When the reaction O-H* + MoCl5 → O-MoCl4* + HCl at a full inhibitor layer of dichlorodimethylsilane (bound by SiMe2Cl2 + H* → SiC2H6Cl* + HCl; 2.8 per nm²) on a-SiO2 with an OH site density of 4.1 sites/nm² (at a gas pressure of 10 Pa, in a 1.45 nm² simulation cell) is calculated with transition-state theory on r2SCAN+rVV10 (remark: not checked against measurements; one patch of a glass that a learned potential made; the slab has a lower form; with estimated vibrations), the log10 of the net rate per site in s⁻¹ at 250 °C, ignoring competing reactions is -9.2, the log10 of the net rate per site in s⁻¹ at 400 °C, ignoring competing reactions is -7.6 and the log10 of the net rate per site in s⁻¹ at 550 °C, ignoring competing reactions is -6.5.